Calculated properties

With OFR2, we obtain for SnPt₂Se₆ (space group C2/m, monoclinic) a hole effective mass (harmonic mean over directions) of 0.481 m₀.